Calculated properties

AlBP2 in P-4m2 by GW (G0W0 from PBEsol) → theoretical band gap E_g 1.3 eV
BeO in P42/mnm, +1.5% shear strain between [100] and [001] by SevenNet-l3i5 (machine-learned potential) → E(ε) − E(0) 0.650 meV/atom, shear stress τ 1.902 GPa
rutile rhodium(IV) oxide by PBE+SOC → density of electronic states g(E) within roughly 0.2 eV on either side of the Fermi level 0.602 states/eV per atom
KLiTe in P4/nmm, +1% [001] uniaxial strain by DFT-LDA → theoretical band gap E_g 2.5 eV
cubic boron monoarsenide in F-43m, biaxially strained by -1.6% in the (111) plane by PET-OMat-S (machine-learned potential) → E(ε) − E(0) 8.013 meV/atom, half-trace of the in-plane stress tensor (compression negative) -5.863 GPa
CuPt-ordered GaAlAs2 by r²SCAN → hole effective mass (harmonic mean over directions) 0.180 m_0
Zn2SSe in P-4m2, biaxially strained by -1% in the (001) plane by GGA-PBE → average volume per atom 22 Å³/atom
SrAlSi in P-6m2 by PET-OMAD-S (machine-learned potential) → average volume per atom 24 Å³/atom